DFT results

- Pt5CuP (space group P4/mmm, #123), biaxial ε_∥ = -0.75%, (001) plane: DFT-HSE06 theoretical E_gap 0.00 eV
- Cr5B3 (space group I4/mcm), -0.75% biaxial strain in the (001) plane: HISS theoretical E_gap 0.00 eV; vs expt.: unstrained Cr5B3 (I4/mcm): band gap = 0 eV (metallic, no gap)
- CoAlCl6 (space group C2/m, #12): DFT-HSE06 theoretical E_gap 3.47 eV
- Cu2CdPbTe4 (space group I-42m, #121): HSEsol theoretical E_gap 0.00 eV